* FeCa4O5 in I4/m, No. 87: DFT (r2SCAN) magnetic moment per atom 0.4 μB/atom
* AuNi4Ti in F-43m, No. 216: DFT (r2SCAN) N(E) within ~0.4 eV of EF 0.712 states/eV per atom
* ZnCdO2 in Pna2_1, No. 33, (100) facet, 5.9 Å slab: r²SCAN+rVV10 EA 4.7 eV
* KHSeO3 in P-1, No. 2: MACE-MPA-0 (machine-learned potential) E_f -1.4 eV atom⁻¹; vs expt.: KHSeO3 (phase not stated): formation enthalpy -773.49 kJ/mol (polycrystal, 298.15 K, solution calorimetry)